| formula | symmetry | system | theory | result |
|---|---|---|---|---|
| TiSiC2 | P-4m2 | (100) slab, 11.1 Å thick | MS-PBEl | ionization energy 4.23 eV |
| Pt3S2Se2Te2 | C2/m | - | rVV10 | DOS within ~0.4 eV of EF 0.308 states/eV per atom |